First-principles data

[TASK on r2SCAN+rVV10 geometries] a shorted capacitor of polar (Pca21) Hf0.5Zr0.5O2 (001) between Ti-ended TiN(111) electrodes, 8 cation planes thick, ordered alloy, rock-salt TiN strained to fit the film, abrupt single-domain model, polarization counted from cubic fluorite, with 1/2 N added for each outermost cation at its top interface, at the top electrode (remark: the same calculation in r2SCAN+rVV10 missed its lab check; a band edge is near the Fermi level in r2SCAN+rVV10, so carriers may spill into the film; electrons in the film probably pin an interface's barrier; includes any change in the interface's bonding): electron barrier with polarization pointing away from the electrode minus that with it pointing toward the electrode = 1.20 eV
[spin-polarized r2SCAN+rVV10 on geometries relaxed without spin] T-phase (P4mm) PbTiO3 (001) layer between two grounded Rh (001) contacts, 16 cation planes thick, ending in TiO2 below and PbO above, fcc Rh strained to fit the film, abrupt single-domain model, at the bottom electrode (remark: the same calculation in r2SCAN+rVV10 missed its lab check; carriers spilled into the film in r2SCAN+rVV10, so barriers and fields reflect a pinned band edge, not the interface; includes any change in the interface's bonding): electron barrier with polarization pointing away from the electrode minus that with it pointing toward the electrode = 1.31 eV
[r2SCAN+rVV10] polar Pca2_1 Hf0.5Zr0.5O2(111) slab between the (0001) faces of two ruthenium electrodes shorted together, 6 cation planes thick, ordered alloy, hcp Ru strained to fit the film, abrupt single-domain model, polarization counted from cubic fluorite, with Pt in place of the metal of the electrode's first plane at its top interface, at the top electrode (remark: this method missed its lab check; includes any change in the interface's bonding): electron barrier with polarization pointing away from the electrode minus that with it pointing toward the electrode = 0.23 eV, effective screening length of the metal–ferroelectric interface = 0.031 angstrom
[r2SCAN+rVV10] wurtzite Al0.67Sc0.33N(0001) capacitor with short-circuited W(110) electrodes, 8 cation planes thick, ordered alloy with zigzag chains of the rarer cation, bcc W strained to fit the film, abrupt single-domain model, with 1 N added for each outermost cation at its top interface, at the top electrode (remark: this method missed its lab check; an electrode reconstructed; includes any change in the interface's bonding): electron barrier with polarization pointing away from the electrode minus that with it pointing toward the electrode = 0.47 eV, effective screening length of the metal–ferroelectric interface = 0.020 angstrom
[r2SCAN+rVV10] wurtzite Al0.67Sc0.33N(0001) capacitor with short-circuited Mo(110) electrodes, 8 cation planes thick, ordered alloy with zigzag chains of the rarer cation, bcc Mo strained to fit the film, abrupt single-domain model, with Nb in place of the metal of the electrode's first plane at its top interface, at the top electrode (remark: this method missed its lab check; includes any change in the interface's bonding): electron barrier with polarization pointing away from the electrode minus that with it pointing toward the electrode = -0.69 eV, effective screening length of the metal–ferroelectric interface = -0.027 angstrom
[r2SCAN+rVV10] a shorted capacitor of polar (Pca21) HfO2 (001) between W(110) electrodes, 8 cation planes thick, bcc W strained to fit the film, abrupt single-domain model, polarization counted from cubic fluorite, with 1/2 O removed and 1/2 N added for each outermost cation at its top interface, at the top electrode (remark: this method missed its lab check; includes any change in the interface's bonding): electron barrier with polarization pointing away from the electrode minus that with it pointing toward the electrode = 0.41 eV, effective screening length of the metal–ferroelectric interface = 0.033 angstrom
[LDA on r2SCAN+rVV10 geometries] a shorted capacitor of wurtzite ZnO (0001) between N-ended TiN(111) electrodes, 8 cation planes thick, rock-salt TiN strained to fit the film, single domain (remark: the same calculation in r2SCAN+rVV10 missed its lab check; an electrode reconstructed; an interface reacted; a band edge may be pinned at the Fermi level; includes any change in the interface's bonding): electron barrier with polarization pointing away from the electrode minus that with it pointing toward the electrode = 0.32 eV
[PBEsol with a finer k-mesh on r2SCAN+rVV10 geometries] polar orthorhombic Hf0.5Zr0.5O2(111) thin film (space group Pca2_1) with platinum (111) top and bottom electrodes shorted together, 6 cation planes thick, ordered alloy, fcc Pt strained to fit the film, abrupt single-domain model, polarization counted from cubic fluorite, with Si in place of all the outermost cations at its top interface, at the bottom electrode (remark: the same calculation in r2SCAN+rVV10 missed its lab check; an electrode reconstructed; rough, as the potential in the film isn't linear; includes any change in the interface's bonding): electron barrier with polarization pointing away from the electrode minus that with it pointing toward the electrode = -0.21 eV
[RPBE on r2SCAN+rVV10 geometries] wurtzite Al0.86Sc0.14N(0001) slab between two WSi2(110) contacts held at equal potential, 8 cation planes thick, ordered alloy with zigzag chains of the rarer cation, tetragonal WSi2 strained to fit the film, abrupt single-domain model (remark: the same calculation in r2SCAN+rVV10 missed its lab check; the electrode is strained by up to 7.7%; an electrode reconstructed; includes any change in the interface's bonding): electron barrier with polarization pointing away from the electrode minus that with it pointing toward the electrode = -0.41 eV
[TASK on r2SCAN+rVV10 geometries] a shorted capacitor of polar (Pca21) HfO2 (001) between Nb(110) electrodes, 8 cation planes thick, bcc Nb strained to fit the film, abrupt single-domain model, polarization counted from cubic fluorite (remark: the same calculation in r2SCAN+rVV10 missed its lab check; includes any change in the interface's bonding): electron barrier with polarization pointing away from the electrode minus that with it pointing toward the electrode = -0.49 eV
[LDA on r2SCAN+rVV10 geometries] a shorted capacitor of wurtzite Al0.86Sc0.14N (0001) between N-ended TaN(111) electrodes, 8 cation planes thick, ordered alloy with zigzag chains of the rarer cation, rock-salt TaN strained to fit the film, abrupt single-domain model (remark: the same calculation in r2SCAN+rVV10 missed its lab check; an electrode reconstructed; includes any change in the interface's bonding): electron barrier with polarization pointing away from the electrode minus that with it pointing toward the electrode = 0.08 eV
[r2SCAN+rVV10] a shorted capacitor of tetragonal (P4mm) BaTiO3 (001) between Pt(001) electrodes, 17 cation planes thick, ending in BaO, fcc Pt strained to fit the film, abrupt single-domain model, with Sr in place of all the outermost cations at its top interface, at the bottom electrode (remark: this method missed its lab check; includes any change in the interface's bonding): electron barrier with polarization pointing away from the electrode minus that with it pointing toward the electrode = -0.48 eV, effective screening length of the metal–ferroelectric interface = -0.060 angstrom